low-density amorphous InGaZnO₄ (4.75 g/cm³), Zn atom (neighbours O at 1.92, 1.97 and 2.03 Å; nearest metal Ga at 2.87 Å; 3.82 Å from the defect) at an O vacancy holding one H (charge 0; as H on metal; the missing O was bonded to 1 Ga and 3 Zn; nearest metals Ga at 1.6 Å, Zn at 1.8 Å, Zn at 2.2 Å, Zn at 3.7 Å and Zn at 3.8 Å) by DFT (r2SCAN) (remark: not checked against measurements; a learned potential made the glass; the isotropic part lacks core polarization; this form is never the stable one in HSE06) -> isotropic part of the ⁶⁷Zn hyperfine interaction 130 MHz, smallest-magnitude ⁶⁷Zn A-tensor principal component 120 MHz, intermediate-magnitude principal value of the ⁶⁷Zn hyperfine tensor 124 MHz, largest-magnitude principal value of the ⁶⁷Zn hyperfine tensor 145 MHz